Simulation summary

When a surface O atom (bonded to Si, and to Si of the adsorbate; 0.4 Å below the adsorbate-free surface's top heavy atom) beside the adsorbed product of the step O-H* + SiMe2(NMe2)2 → O-SiMe2(NMe2)* + HNMe2 on amorphous SiO2 with 4.1 OH per nm² (coverage 0.69 per nm²) is calculated with PBEsol ΔSCF on r2SCAN+rVV10 geometries (remark: its lab check passed, but had no case like this; one small patch, and a learned potential made the glass; the surface is metastable, as it has a lower form; the product may have lower forms), the EB(O 1s) (adsorbate-free surface E_vac = 0, calibrated to one experimental line) is 537.91 eV and the O 1s relative binding energy (substrate line set to zero) is -0.25 eV.
When CH3CH2OH on Mo(110) with 1.8 preadsorbed CH2CHCHCH2 per nm² (cell cross-section 1.12 nm^2) is calculated with optB88-vdW//rev-vdW-DF2 (remark: the same calculation in rev-vdW-DF2 missed its lab check on clean surfaces), the adsorption energy E_ads (negative = bound) is -0.91 eV and the change in adsorption energy relative to the clean surface (positive = weaker binding) is 0.06 eV.
We ran B2GP-PLYP-D3(BJ)//ωB97X-D3(BJ) on the gas-phase dissociative electron attachment e⁻ + AlF3(OMe2) → AlF2(OMe2) + F⁻ (remark: not checked against measurements) and found that its thermodynamic threshold (T = 0 K) is 3.75 eV.
We ran r2SCAN+rVV10 on TiO2:Zr (rutile, 1 Zr_Ti in 8 f.u.) ((101) layer lattice-matched to SnO2 by in-plane strain, P1 symmetry, axes labeled as in ideal rutile) (remark: not checked against measurements; for one orientation of the dopants) and found that its lattice parameter a is 4.750 Å, its lattice constant b is 4.747 Å, its unit cell parameter c is 2.975 Å, its Vf.u. is 33.50 Å3 and its max. cell-angle deviation from 90° is 2.8 °.
When the O atom (of those within 4 Å) whose 1s level changes most at an O vacancy holding one H (charge -1; with two electrons trapped on metals) in amorphous InGaZnO4 cooled from the melt at 3 K/ps is calculated with DFT (r2SCAN) (remark: such values missed their lab check; a learned potential made the glass; some sites may ionize in a larger cell; some sites include a lasting rearrangement of the glass; most sites are probably less stable than at charge +1), the average magnitude of C_Q = e²qQ/h for ¹⁷O across 19 sites is 4.29 MHz, the minimum magnitude of the ¹⁷O quadrupolar coupling constant C_Q over 19 sites is 2.10 MHz, the maximum magnitude of the ¹⁷O quadrupolar coupling constant C_Q over 19 sites is 6.23 MHz and the standard deviation (1σ) of the magnitude of the ¹⁷O quadrupolar coupling constant C_Q over 19 sites is 1.28 MHz.
When gaseous Al(SiCl2F)F2 is calculated with ωB97X-D3(BJ), the dipole moment is 0.28 D.
We ran CCSD(T)//ωB97X-D3(BJ) on the reaction AlF(OH)(g) → AlF(g) + OH(g) (remark: not checked against measurements) and found that its 0 K bond dissociation energy is 3.29 eV.
When hcp Mg is calculated with r2SCAN+SOC (remark: not checked against measurements), the G/A (ballistic) across (0001) is 0.712 ×10¹⁵ S/m², the G/A (ballistic) across (10-10) is 0.685 ×10¹⁵ S/m², the G/A (ballistic) across (11-20) is 0.697 ×10¹⁵ S/m², the G/A (ballistic) across (10-11) is 0.709 ×10¹⁵ S/m² and the average Sharvin conductance per unit area over all plane orientations is 0.717 ×10¹⁵ S/m².
When the reaction MoO2Cl2 → MoO2Cl* + Cl* at a full inhibitor layer of acetic acid (bound by AcOH → C2H3O2* + H*; 3.2 per nm²), less one molecule per cell, on clean C54-TiSi2(001) (1.57 nm² supercell, gas pressure 10 Pa) is calculated with transition-state theory on optB88-vdW//r2SCAN+rVV10 (remark: not checked against measurements; its electronic state is in doubt; the product can fall back, so it assumes a further step that takes 1 s; the slab has a lower form; with estimated vibrations), the common logarithm of the net per-site reaction rate in s⁻¹ at 250 °C, competition from other reactions ignored is 3.2, the common logarithm of the net per-site reaction rate in s⁻¹ at 400 °C, competition from other reactions ignored is 2.5 and the common logarithm of the net per-site reaction rate in s⁻¹ at 550 °C, competition from other reactions ignored is 2.1.
When an interstitial carbon impurity at the 31° asymmetrical (-5 -3 4)/(-3 2 1) boundary in CuAl2 (θ phase) (site no. 31 of 95 in order of increasing energy from a machine-learning potential, 0.91 solutes per nm²) is calculated with DFT (r2SCAN) (remark: not checked against measurements), the E(segregated) − E(most stable site in bulk CuAl2) is 0.19 eV.
We ran ωB97M-V without VV10//ωB97X-D3(BJ) on gaseous AsMe2Ph (name: dimethyl(phenyl)arsine) (remark: not checked against measurements) and found that its static electronic polarizability (αxx + αyy + αzz)/3 is 19.1 Å3.
We ran DFT (r2SCAN) on the (Ca(Hf)–N(O)) defect complex in monoclinic HfO2 in P21/c, #14 (charge +1, at a 3-fold site of O, C1 symmetry, atom: the defect's N, with 1 O, 2 Hf and 1 Ca as neighbours) and found that its maximum eigenvalue of the atom's 3×3 on-site Hessian block (all other atoms frozen) is 54.9 eV/Å², its middle eigenvalue of the on-site force-constant matrix with all other atoms held fixed is 8.39 eV/Å² and its minimum principal value of the onsite force-constant tensor Φii (all other atoms clamped) is 4.37 eV/Å².